With PET-MAD, by classical dynamics, we obtain for Cu3 S4 Zn2 in Pm, #6 (element: Cu, temperature: 600, vacancies: 0) a log10 of the Cu tracer diffusivity (or its upper bound) at 600 K in the defect-free crystal from universal MLIP molecular dynamics of -5.96 cm²/s and a Cu diffusion activation energy E_a (defect-free crystal, universal MLIP MD) of 0.29 eV.
Calculations on Cu7Sn2S8 in Amm2 (element: Cu, temperature: 600, vacancies: 0) with PET-MAD, by classical dynamics yield a log10 of the Cu tracer diffusivity (or its upper bound) at 600 K in the defect-free crystal from universal MLIP molecular dynamics of -5.78 cm²/s and a Cu diffusion activation energy E_a (defect-free crystal, universal MLIP MD) of 0.22 eV.
Calculations on Br1 Cu3 Ge1 S3 in Pm, #6 (element: Cu, temperature: 600, vacancies: 0) with PET-MAD, by classical dynamics (remark: an upper limit) yield a log10 of the Cu tracer diffusivity (or its upper bound) at 600 K in the defect-free crystal from universal MLIP molecular dynamics of -8.26 cm²/s.
Calculations on Bi2 Cu1 K1 Te4 in P2/m, #10 (element: Cu, temperature: 600, vacancies: 0) with PET-MAD, by classical dynamics yield a log10 of the Cu tracer diffusivity (or its upper bound) at 600 K in the defect-free crystal from universal MLIP molecular dynamics of -5.36 cm²/s, a log10 of the Cu-ion conductivity (or its upper bound) at 600 K in the defect-free crystal from MD with a universal machine-learning potential of -1.40 S/cm and a Cu diffusion activation energy E_a (defect-free crystal, universal MLIP MD) of 0.28 eV.
Calculations on Cu1 Se4 Tl1 Y2 in R3m, #160 (element: Cu, temperature: 600, vacancies: 0) with PET-MAD, by classical dynamics (remark: an upper limit) yield a log10 of the Cu tracer diffusivity (or its upper bound) at 600 K in the defect-free crystal from universal MLIP molecular dynamics of -5.94 cm²/s and a log10 of the Cu-ion conductivity (or its upper bound) at 600 K in the defect-free crystal from MD with a universal machine-learning potential of -1.78 S/cm.
Calculations on Cu3 Se2 Tl1 in C2/m, #12 (element: Cu, temperature: 600, vacancies: 0) with PET-MAD, by classical dynamics (remark: an upper limit) yield a log10 of the Cu tracer diffusivity (or its upper bound) at 600 K in the defect-free crystal from universal MLIP molecular dynamics of -6.63 cm²/s and a log10 of the Cu-ion conductivity (or its upper bound) at 600 K in the defect-free crystal from MD with a universal machine-learning potential of -1.42 S/cm.